Simulation summary

- a-In2O3, one He atom, at one cell's bottleneck, in a ring of 3 In and 3 O atoms, centred 1.84 Å from the nearest atom of the undisturbed glass, closest contact He to O 1.99 Å, at the transition state: r2SCAN+rVV10 (remark: a learned potential made the glass; bonds of the glass change) net Bader charge of the helium atom -0.05 e, max. atomic displ. (host atoms) 0.45 angstrom, strain energy E_strain of the host glass 0.40 eV